Computed values

1. ZnInF6 (R-3, rhombohedral), (11-20) face, 5.3 Å film: DFT-HSE06 computed bandgap energy 0.0 eV
2. Cs2CaCdI6, (10-10)-cut slab, about 7 Å thick, with Br for the outermost I: WC electron affinity 2.6 eV